Crystal; Functional; Remark; Result
Nb(110)/HfS2(0001) stack; r2SCAN+rVV10; this method failed a lab check: work of separation; W_sep 1.92 J/m²
TiNb3O6(10-11)/cubic LaAlO3(110) stack; r2SCAN+rVV10; -; "W_sep 1.99 J/m²; shortest distance across the interface 1.81 angstrom; interface dipole Δ 0.0787 eV"
AlN(11-20)/MgS(100) stack; r2SCAN+rVV10; -; "W_sep 2.43 J/m²; shortest distance across the interface 2.09 angstrom; interface dipole Δ 0.541 eV"
I41/amd HfSiO4(101) on P-43m Cu3VSe4(110); r2SCAN+rVV10; -; "W_sep 0.858 J/m²; shortest distance across the interface 1.96 angstrom; interface dipole Δ -0.242 eV"
Cu(001) in contact with YF3(111) (β-YF3 type); r2SCAN+rVV10; this method failed a lab check: a work of adhesion's change between two substrates; "W_sep 0.590 J/m²; W_adh (upper limit 2 × metal surface energy) 0.590 J/m²; wetting angle 135 deg"
LaZn(100)/TiC(100) stack; r2SCAN+rVV10; -; "W_sep 2.43 J/m²; shortest distance across the interface 1.99 angstrom; contact potential difference Φ(film) − Φ(substrate) -0.419 eV"
BaNb4O6(100)/NiSi2(110) stack; r2SCAN+rVV10; -; "W_sep 2.31 J/m²; shortest distance across the interface 2.62 angstrom; contact potential difference Φ(film) − Φ(substrate) -1.38 eV"
P63/mmc MoS2(0001) on I-42m Ag2ZnSnS4(001); r2SCAN+rVV10; -; "W_sep 0.403 J/m²; shortest distance across the interface 2.55 angstrom; interface dipole Δ -0.380 eV"
ZrRh3(111)/VIr3(111) stack; r2SCAN+rVV10; -; "W_sep 5.87 J/m²; shortest distance across the interface 2.61 angstrom; contact potential difference Φ(film) − Φ(substrate) -0.877 eV"
P4/mbm Hf3Ge2(100) on Pm-3m Cu3Au(110); r2SCAN+rVV10; -; "W_sep 3.28 J/m²; shortest distance across the interface 2.55 angstrom; contact potential difference Φ(film) − Φ(substrate) -1.37 eV"
NbAs(103)/BaAgP(11-20) stack; r2SCAN+rVV10; this method failed a lab check: work of separation; W_sep 1.32 J/m²
Fm-3m YN(100) on P213 RuGe(100); r2SCAN+rVV10; -; "W_sep 2.20 J/m²; shortest distance across the interface 2.13 angstrom; interface dipole Δ -1.64 eV"
ZrB2(11-20)/t-ZrO2(001) stack; r2SCAN+rVV10; this method failed a lab check: work of separation; W_sep 2.34 J/m²
NbRuSb(110)/t-HfO2(100) stack; r2SCAN+rVV10; -; "W_sep 1.91 J/m²; shortest distance across the interface 1.98 angstrom; interface dipole Δ 1.16 eV"
Ge4As2Te7(0001)/Bi2Te2Se(0001) stack; r2SCAN+rVV10; -; "W_sep 0.346 J/m²; shortest distance across the interface 3.72 angstrom"
Ir2P(100)/Mo2N(001) stack; r2SCAN+rVV10; -; "W_sep 4.49 J/m²; shortest distance across the interface 2.12 angstrom; contact potential difference Φ(film) − Φ(substrate) 1.46 eV"